Simulation summary

We ran DFT (r2SCAN) on an In atom (neighbours O at 2.03, 2.09, 2.16, 2.20 and 2.29 Å; nearest metal Ga at 2.95 Å) in low-density a-InGaZnO<sub>4</sub> model with ρ = 5.24 g·cm⁻³ (non-defective cell, melt-quench realization 7) (remark: not checked against measurements; a learned potential made the glass) and found that its initial-state contribution to the In 1s binding energy shift from the average over In atoms in the defect-free film is 0.03 eV.

We ran harmonic transition-state theory on RPBE//rev-vdW-DF2 on the reaction CH3N(CH)CH2* → CH3N(CH)CH* + H* on Ni(111) and found that its log10 of the forward rate constant in s⁻¹ at 200 °C is 8.9, its log10 of the forward rate constant in s⁻¹ at 300 °C is 9.8, its log10 of the forward rate constant in s⁻¹ at 400 °C is 10.4 and its log10(k<sub>rev</sub>/s⁻¹) at 300 °C, per site at unit coverages is 7.5.

When RuAl (Pm-3m) (in uniaxial strain normal to (100), lateral lattice held) is calculated with RPBE (remark: not checked against measurements; the structure may change to another form before the highest stress; the functionals may not fail in the same way; in r2SCAN an instability sets in before the peak), the theoretical strength σ<sub>th</sub> without Poisson contraction (uniaxial strain, first Cauchy stress peak) is 34.9 GPa and the engineering tensile strain at peak stress is 54 %.

When V_O defect in the interface region of a-Al<sub>2</sub>O<sub>3</sub> on a-SiO<sub>2</sub> (site in the amorphous Al<sub>2</sub>O<sub>3</sub> film, 2.1 Å off interface 2, CN = 3 (Al)) is calculated with TASK (remark: one site in one model; shallow levels aren't counted; includes a wider rearrangement of the stack; a lower structure may be missing), the stable charge state q at E<sub>F</sub> = E<sub>V</sub> (amorphous Al<sub>2</sub>O<sub>3</sub>) is 2 e and the stable defect charge for the Fermi level at the bottom of the conduction band of amorphous Al<sub>2</sub>O<sub>3</sub> is -2 e.

We ran r2SCAN+rVV10 on a free-standing ZrO<sub>2</sub> slab (parent phase: polar orthorhombic Pca21, orientation: (010), cation layers: 4) (polar axis along c, clean surfaces) (remark: not checked against measurements) and found that its effective CN in cation plane 1, numbered from the surface inward and averaged over both faces is 5.4 and its effective CN in cation plane 2, numbered from the surface inward and averaged over both faces is 6.8.

We ran r2SCAN+rVV10//rev-vdW-DF2 on dissociation of adsorbed CoCl<sub>2</sub> into CoCl* and Cl* on Si-terminated CoSi<sub>2</sub>(111) (remark: the same calculation in rev-vdW-DF2 missed its lab check) and found that its E<sub>TS</sub> − E<sub>IS</sub>, with the adsorbed reactant as initial state is 0.30 eV and its energy of the activated complex relative to the reactant in the gas phase is -2.69 eV.

We ran a collision-limit estimate on CCSD(T)//PBE0-D3(BJ) on the gas-phase reaction AlCl2(NSi2H6) → AlCl2 + NSi2H6 (NSi2H6: disilylamido) (remark: not checked against measurements) and found that its maximum possible log10 k∞ at 200 °C, k∞ in s⁻¹ is -32.7, its maximum possible log10 k∞ at 300 °C, k∞ in s⁻¹ is -23.6 and its maximum possible log10 k∞ at 400 °C, k∞ in s⁻¹ is -17.2.

We ran RPBE on a Ga dangling bond with two As and one O back-bond near the Al<sub>2</sub>O<sub>3</sub>/cation-terminated In<sub>0.5</sub>Ga<sub>0.5</sub>As(001) interface (0.5 Å into the In0.5Ga0.5As from interface 2, the lower cation-terminated (001) face of In0.5Ga0.5As against Al2O3, total charge 0, reaction: Ga• + H2O → Ga-OH + H) (remark: one path at one site in one model; the released atom ends up bonded, not free; not checked against measurements) and found that its relative energy of the transition state (zero: separated neutral dangling bond and H<sub>2</sub>O gas molecule) is 1.30 eV.

We ran harmonic transition-state theory on optB88-vdW//rev-vdW-DF2 on CH<sub>2</sub>CHCCH* → CH<sub>2</sub>CHCC* + H* on Al/Co-terminated CoAl(110) (remark: the same calculation in rev-vdW-DF2 missed its lab check on barriers) and found that its log10 of the forward rate constant in s⁻¹ at 200 °C is 5.2, its log10 of the forward rate constant in s⁻¹ at 300 °C is 6.8, its log10 of the forward rate constant in s⁻¹ at 400 °C is 7.9, its log10(k<sub>rev</sub>/s⁻¹) at 300 °C, per site at unit coverages is 5.1 and its log10 of the reactive sticking probability at 300 °C is 0.0.

When an In atom (with a share of the trapped electrons; neighbours O at 2.12, 2.24, 2.31 and 2.32 Å; nearest metal In at 3.04 Å; 1.41 Å from the defect) at an O vacancy (charge 0; the missing O was bonded to 3 In; nearest metals In at 1.4 Å, In at 2.1 Å, In at 2.4 Å, In at 3.3 Å and In at 3.3 Å) in amorphous In-Zn oxide (In:Zn = 2:1) is calculated with HSE06 on r2SCAN geometries (remark: such values missed their lab check, which had only other elements; a learned potential made the glass), the C_Q(¹¹⁵In) is -228 MHz and the electric field gradient asymmetry parameter is 0.50.

We ran HSE06 on r2SCAN geometries on a Ga atom (neighbours O at 1.83, 1.84 and 1.88 Å; nearest metal Zn at 2.89 Å; 1.74 Å from the defect) at an O vacancy (charge +1; the missing O was bonded to 1 In, 1 Ga and 1 Zn; nearest metals Ga at 1.7 Å, In at 1.9 Å, Zn at 2.0 Å, Ga at 3.2 Å and Zn at 3.5 Å) in amorphous In-Ga-Zn oxide (In:Ga:Zn = 2:1:1) (remark: not checked against measurements; a learned potential made the glass; this method's Ga and In couplings were 30 to 70% too small in two measured radicals; the isotropic part lacks core polarization; this form is never the stable one in HSE06) and found that its ⁶⁹Ga isotropic hyperfine coupling constant is 726 MHz, its principal ⁶⁹Ga hyperfine coupling constant of smallest magnitude is 684 MHz, its ⁶⁹Ga hyperfine tensor eigenvalue of second-largest magnitude is 685 MHz and its ⁶⁹Ga hyperfine principal value (largest in magnitude) is 808 MHz.

We ran DFT-PBEsol on the band of the Si-O stretch of OH bonded to Si (mixed with the motion of the slab's own bonds; the lower in wavenumber of 2 such; one mode per cell) at the reacting site after the step O-H* + SiPh(OMe)3 → O-SiPh(OMe)2* + MeOH on Q³ α-cristobalite SiO<sub>2</sub>(101) surface (4.9 SiOH nm⁻²) (computational cell 1.6 nm² in area) (remark: such values missed their lab check in r2SCAN+rVV10; the product may have lower forms) and found that its harmonic vibrational wavenumber ν̃ is 941 cm^-1.

We ran rev-vdW-DF2 on CH<sub>2</sub>NH<sub>2</sub>(a) → CHNH<sub>2</sub>(a) + H(a) on the Cu(111) facet (remark: this method missed its lab check) and found that its E<sub>TS</sub> − E<sub>IS</sub>, with the adsorbed reactant as initial state is 1.05 eV.

When gaseous SiCl3(NH2) (name: aminotrichlorosilane) is calculated with ωB97M-V without VV10//ωB97X-D3(BJ) (remark: not checked against measurements), the static isotropic electronic polarizability α<sub>iso</sub> is 10.8 Å3.

When near-interface N vacancy in Al<sub>2</sub>O<sub>3</sub>/Al<sub>0.25</sub>Ga<sub>0.75</sub>N(0001) (6.1 Å into the Al0.25Ga0.75N from interface 2, the N face, (000-1), of Al0.25Ga0.75N against Al2O3, total charge +2, reaction: H in the N vacancy → the vacancy + H on a nearby anion) is calculated with hybrid DFT (HSE06) (remark: one path at one site in one model; the products have a lower arrangement; not checked against measurements), the backward barrier is 0.83 eV and the reaction energy is 1.44 eV.

We ran CCSD(T)//ωB97X-D3(BJ) on the reaction SbO(OH)<sub>2</sub>(g) + e⁻ → SbO(OH)(g) + OH⁺(g) + 2e⁻ (remark: not checked against measurements) and found that its thermodynamic threshold energy at 0 K is 14.69 eV.

We ran rev-vdW-DF2//r2SCAN+rVV10 on the reaction O-H* + Hf(MeCp)2Me(OMe) → O-Hf(MeCp)2(OMe)* + CH4 (Hf(MeCp)2Me(OMe) = methoxo(methyl)bis(methylcyclopentadienyl)hafnium) at a full inhibitor layer of aniline (bound by aniline + OH* → C6H6N* + H2O; 4.2 per nm²), less one molecule per cell, on amorphous HfO2 with 6.7 OH per nm² (1.19 nm² cell) (remark: not checked against measurements; a surface atom is drawn up, over an unknown barrier; an unconfirmed saddle; one patch of a glass that a learned potential made) and found that its saddle-point energy relative to the isolated reactants is 1.64 eV, its barrier height measured from the adsorbed state is 2.37 eV and its inhibitor-induced shift in transition-state energy (inhibited minus uninhibited surface, each at its best site) is 2.05 eV.

When L12 ScGa<sub>3</sub> is calculated with RPBE (remark: not checked against measurements), the ballistic conductance per unit area across the (001) plane is 0.820 ×10¹⁵ S/m², the ballistic conductance per unit area across the (110) plane is 0.818 ×10¹⁵ S/m², the ballistic conductance per unit area across the (111) plane is 0.803 ×10¹⁵ S/m² and the orientation-averaged ballistic conductance per unit area is 0.819 ×10¹⁵ S/m².

We ran HISS on an O vacancy near the interface of Al2O3 on GaN(0001) (4.7 Å into the amorphous Al2O3 from interface 2, the N face, (000-1), of GaN against Al2O3, at a site bonded to 3 Al) (remark: one site in one model; includes a wider rearrangement of the stack; a lower structure may be missing; the same calculation in HSE06 missed its lab check) and found that its effective Hubbard correlation energy U of the defect at charge +1 is 0.29 eV.

We ran rev-vdW-DF2 on r2SCAN+rVV10 geometries on one W atom on free-standing monolayer 1H-MoS2 with Nb in place of one Mo (remark: not checked against measurements; the path crosses beside the opening; assumes that the spin changes freely; a lower state that displaces an atom of the sheet isn't counted) and found that its barrier to cross the sheet from its most stable binding site is 2.55 eV.

When P21/c Hf<sub>0.5</sub>Zr<sub>0.5</sub>O<sub>2</sub> with 3.12% of the cations replaced by Zn, charge-balanced by O vacancies at 1.56% site concentration (coherent with the (001) plane of the polar phase at 0% biaxial strain, in its own most stable orientation, one SQS supercell (Zr<sub>16</sub>Hf<sub>15</sub>ZnO<sub>63</sub>)) is calculated with r2SCAN+rVV10, the density ρ is 7.862 g/cm3 and the effective polar phonon wavenumber is 347 cm^-1.

When BHF<sub>2</sub>_ads on molybdenum (111) is calculated with optB88-vdW//rev-vdW-DF2 (remark: the same calculation in rev-vdW-DF2 missed its lab check on binding energies), the Gibbs free energy change on adsorption (harmonic) at 200 °C and 10 Pa is 0.02 eV, the Gibbs free energy change on adsorption (harmonic) at 300 °C and 10 Pa is 0.27 eV and the Gibbs free energy change on adsorption (harmonic) at 400 °C and 10 Pa is 0.52 eV.

When hydrogen transfer from adsorbed CHC to the Si-terminated (10-11) surface of hexagonal MoSi<sub>2</sub> to form adsorbed C2 is calculated with RPBE//rev-vdW-DF2 (remark: not checked against measurements), the reaction energy relative to isolated adsorbed species, without coadsorbate interactions is 1.09 eV.

When an inhibitor layer of butanethiol (bound by BuSH → C4H9S* + ½ H2) on pristine Co(0001) (1.47 nm² of surface per supercell) is calculated with r2SCAN+rVV10 (remark: this method missed its lab check on layers' densities and losses), the stepwise reaction energy per added molecule for a coverage increase from 0 to 0.7 molecules/nm² is -2.10 eV, the stepwise reaction energy per added molecule for a coverage increase from 0.7 to 1.4 molecules/nm² is -2.06 eV, the stepwise reaction energy per added molecule for a coverage increase from 1.4 to 2 molecules/nm² is -2.08 eV, the stepwise reaction energy per added molecule for a coverage increase from 2 to 2.7 molecules/nm² is -2.13 eV, the stepwise reaction energy per added molecule for a coverage increase from 2.7 to 3.4 molecules/nm² is -1.83 eV and the stepwise reaction energy per added molecule for a coverage increase from 3.4 to 4.1 molecules/nm² is -1.83 eV.

When a C atom (in C11H21O2; bonded to 3 H and C; one of 6 alike) of reacted 2,2,6,6-tetramethyl-3,5-heptanedione (enol) (turned into C11H21O2 (with H from the slab, on Si)) on H-covered Si(100)-p(2×1) with all dimers doubly occupied (one H per dimer Si) (coverage 0.42 × 10¹⁴ cm⁻²) is calculated with r2SCAN ΔSCF on r2SCAN+rVV10 geometries (remark: its lab check passed, but had no case like this; other products may be lower), the C 1s XPS peak position on a binding-energy scale zeroed at the adsorbate-free surface's vacuum level and calibrated with one measured line is 289.42 eV.

We ran HSE06 on r2SCAN geometries on an O atom (bonded to 4 In at 2.14 to 2.47 Å) in amorphous In-Ga oxide (In:Ga = 3:1) (defect-free, quenched sample 2) (remark: such values missed their lab check; a learned potential made the glass) and found that its ¹⁷O C_Q is -1.98 MHz.

When a Zn atom (bonded to 4 O; 3.95 Å from the defect) at interstitial H (charge -1; as a hydroxyl; nearest metals Zn at 2.5 Å, Zn at 2.5 Å, Zn at 2.5 Å, Zn at 2.6 Å and Zn at 3.1 Å) in amorphous In-Ga-Zn oxide (In:Ga:Zn = 1:1:4) is calculated with DFT (r2SCAN) (remark: such values missed their lab check; a learned potential made the glass; metals trap two of the electrons, and in HSE06 such forms are almost never as stable as charge +1), the ⁶⁷Zn quadrupole coupling constant (C_Q) is 20.3 MHz and the electric field gradient asymmetry parameter is 0.76.

When off-center H on the Si site in CoSi (cobalt monosilicide) (P2<sub>1</sub>3) is calculated with PBEsol + defect scattering theory (remark: not checked against measurements; only the initial slope, as a whole at.% may add far less; may not be converged with the cell's size; it's magnetic in only some functionals), the specific residual resistivity (dilute limit) is 988 μΩ cm per at.%.

When the gallium–cadmium neutral-atom pair in isolation (lowest electronic state found, classical scattering, repulsive part of the potential, Ga projectile on a stationary Cd target, lab-frame energy) is calculated with scalar-relativistic r2SCAN (remark: not checked against measurements), the −(1/N)(dE/dx)_n at E = 162 eV is 341 eV Å², the −(1/N)(dE/dx)_n at E = 486 eV is 657 eV Å², the −(1/N)(dE/dx)_n at E = 1620 eV is 1190 eV Å² and the −(1/N)(dE/dx)_n at E = 4861 eV is 1890 eV Å².

We ran DFT (r2SCAN) on the Σ19 (32-50)[0001] symmetric tilt grain boundary in hcp Hf (remark: may depend on the cell's size) and found that its radius of the largest interstitial hole, to the nearest nucleus is 2.27 angstrom.

When Pca2₁ HfO<sub>2</sub> with La on 6.25% and Ta on 6.25% of the cation sites (film orientation (001), +2% biaxial strain, Hf<sub>28</sub>La<sub>2</sub>Ta<sub>2</sub>O<sub>64</sub> simulation cell, one quasi-random structure) is calculated with r2SCAN+rVV10, the density ρ is 9.956 g/cm3 and the effective polar phonon wavenumber is 269 cm^-1.

When the reaction HfCl4 → HfCl3* + Cl* at a full inhibitor layer of diethyl disulfide (bound by Et2S2 → 2 C2H5S*; 2.5 per nm²) on pristine Ru(0001) (1.57 nm² of surface per supercell) is calculated with rev-vdW-DF2//r2SCAN+rVV10 (remark: not checked against measurements; the inhibitors move aside, over an unknown barrier; the top may be a constrained point on the way into the layer), the saddle-point energy relative to the isolated reactants is 0.26 eV, the barrier height measured from the adsorbed state is 0.69 eV and the inhibitor-induced shift in transition-state energy (inhibited minus uninhibited surface, each at its best site) is 2.59 eV.